Simulation summary

DFT (r2SCAN) gives Ag5ZnF8 (I-4) a formation energy of -1.49 eV per atom.